PW6B95-D3(BJ)//ωB97X-D3(BJ) gives the formation of Nb(SiHClF)F4 from NbF5 and SiHCl via gas-phase insertion (remark: the same calculation in ωB97M-V missed its lab check on transition metals' reaction enthalpies) an enthalpy change from reactants to products at 298 K of -166.3 kJ mol⁻¹.
r2SCAN+rVV10//rev-vdW-DF2 gives the reaction Ni(PF3)4(g) + SiH3N(CH3)2(g) → NiSi(s) + 4 PF3(g) + CH3NCH2(g) + 2 H2(g) (remark: this method missed its lab check, putting depositions too far uphill) a reaction free energy at 200 °C with each gas at 1 bar of -0.79 eV, a reaction free energy at 300 °C with each gas at 1 bar of -1.51 eV and a reaction free energy at 400 °C with each gas at 1 bar of -2.22 eV.
r²SCAN predicts that As on O's site in wurtzite ZnO (space group P63mc) (net spin 1 μB at charge 0 and 0 μB at charge -1) (remark: such values missed their lab check) has a relaxation energy in charge state 0, from the equilibrium geometry of charge state -1 of 0.51 eV, a S (q = 0, from the q = -1 geometry) of 17, an effective phonon energy ħΩ in charge state 0, along the 0/-1 configuration coordinate of 21 meV, a relaxation energy in charge state -1, from the equilibrium geometry of charge state 0 of 0.53 eV, a S (q = -1, from the q = 0 geometry) of 18 and an effective phonon energy ħΩ in charge state -1, along the 0/-1 configuration coordinate of 22 meV.
HSE06 gives a phosphorus substitutional next to an antimony substitutional in diamond-cubic germanium (space group Fd-3m) (experimental lattice constants, q = 0, C_3v point group) an average distance between the defect P and its 3 neighbouring Ge atoms in a supercell of 64 lattice sites sampled at a single k-point of 2.345 angstrom.
r2SCAN+rVV10 gives the band of the antisymmetric deformation of CH3 bonded to C (4 modes per cell) at the reacting site after the step O-H* + Hf(MeCp)2Me(OMe) → O-Hf(MeCp)2Me* + MeOH on OH-terminated α-cristobalite SiO2(101) with 4.9 single Si-OH groups per nm² (A_cell = 1.6 nm²) (remark: not checked against measurements; the product may have lower forms) an IR intensity per cell from the dynamic dipole normal to the surface of 14 km/mol.
RPBE on rescaled r2SCAN geometries gives I trapped at a vacancy of Ir in IrSi (space group Pnma) (remark: not checked against measurements; the lowest interstitial has a host atom off its site, which may take a high barrier to reach; the small cell strains the interstitial, raising its energy) a log₁₀(N_vac/N_host) for a trapped I fraction of 0.5 at T = 100 °C of -29.1, a log₁₀(N_vac/N_host) for a trapped I fraction of 0.5 at T = 400 °C of -16.1 and a log₁₀(N_vac/N_host) for a trapped I fraction of 0.5 at T = 800 °C of -10.0.
HSE06+D3(BJ) predicts that a near-interface hydrogen interstitial in a-HfO2/ML-WSe2 (5.3 Å from interface 1 in a-HfO2, bonded to 1 O for q = +1 and to 3 Hf for q = -1) (remark: one site in one model; one charge is only metastable; its depth differs with its charge; this method missed its lab check; includes rebonding) has a 1D configuration coordinate offset ΔQ, charge states +1/0 of 9.5 amu^½ Å.
HSE06 on r2SCAN+rVV10 geometries predicts that Pca2₁ Hf0.5Zr0.5O2 with 12.5% Ti on the cation sites (Hf14Zr14Ti4O64 SQS (one configuration), (001) film strained biaxially by 0%, collective polarization reversal with role reversal of polar and spacer layers) has a calculated electronic band gap (at the transition state) of 4.77 eV.
RPBE on rescaled r2SCAN geometries gives interstitial C in ZrSi2 (space group Cmcm) (most stable site, C taken from diamond) (remark: not checked against measurements) a solution energy without ZPE correction of 2.56 eV.
r2SCAN+rVV10 predicts that the band of the bend of CH bonded to two C and Ru (mixed with the C-C stretch of CH bonded to two C and Ru; the 3rd highest in wavenumber of 5 such; 3 modes per cell) at the reacting site after the step Si-H* + Ru(EtCp)(dmpd) → Si-Ru(EtCp)* + Hdmpd (dmpd = 2,4-dimethylpentadienyl) on Si(100)-(2×1), with one H on each dimer atom (1.2 nm² cell) (remark: not checked against measurements; the product may have lower forms) has an IR intensity per cell from the dynamic dipole normal to the surface of 10 km/mol.
r²SCAN gives a substitutional indium impurity at the gallium site next to beryllium in an interstitial position in wurtzite gallium nitride (space group P63mc) (charge +2, Cs symmetry, local vibrational mode: the 2nd highest of 5) a mode kinetic energy fraction on the defect Be of 0.60, a fraction of the mode's kinetic energy on one N atom 1.67 Å from the defect Be atom of 0.13, a fraction of the mode's kinetic energy on one N atom 1.68 Å from the defect Be atom of 0.12 and an inclination to the c axis of the motion of the beryllium atom in the defect of 90 °.
transition-state theory on r2SCAN+rVV10 predicts that a single Co adatom on bare rutile TiO2(110) (remark: this method missed its lab check on barriers; the adatom is metastable, as it's lower once it enters or rearranges the surface; may depend on the cell and k-mesh; depends on the slab's thickness) has a hop frequency per pathway in the second easiest direction at 25 °C of 4.5e-10 s⁻¹, a hop frequency per pathway in the second easiest direction at 100 °C of 1.3e-05 s⁻¹, a hop frequency per pathway in the second easiest direction at 250 °C of 1.7 s⁻¹ and a hop frequency per pathway in the second easiest direction at 400 °C of 1200 s⁻¹.
RPBE on rescaled r2SCAN geometries predicts that cleavage through a sheet of Nb on Ru sites in the (0001) plane of Ru (space group P63/mmc) (3.95 Nb per nm² or 1 per 4 primitive cells of the plane, neutral cell, cut between atomic planes 2.13 Å apart) (remark: not checked against measurements) has a relaxed W_sep (total for the two surfaces) of 4.79 J/m2.
DD-RSH-CAM gives S on O's site in cubic La2O3 (space group Ia-3) (remark: r2SCAN misplaces the host's 4f levels; an unsure finite-size correction; the host's gap may be too wide) a (6+/2+) thermodynamic transition level above the valence band edge of 2.39 eV and a (6+/2+) thermodynamic transition level below the conduction band edge of 3.82 eV.
LAK on r2SCAN geometries gives an O atom (bonded to 3 Ga at 1.84 to 2.03 Å) (the higher in coupling of 2 such) in amorphous gallium-zinc oxide (5:1 Ga:Zn) (pristine, quenched model 4) (remark: such values missed their lab check; a learned potential made the glass) a ¹⁷O quadrupole coupling C_Q (eQV_zz/h) of 5.07 MHz.
DD-RSH-CAM predicts that a substitutional phosphorus impurity at the cadmium site in zinc-blende cadmium telluride (remark: a lower state may be missing) has a 0–0 transition energy for hole capture starting from charge state 0 of 1.34 eV, a Franck–Condon shift for hole capture at charge 0 of 0.86 eV, a mean energy of the phonons coupled to hole capture by a centre of charge 0 of 16 meV, a lower-bound Huang-Rhys factor for capture of a hole by the defect with charge 0 of 54.5 and a classical barrier for nonradiative hole capture in charge state 0 of 0.07 eV.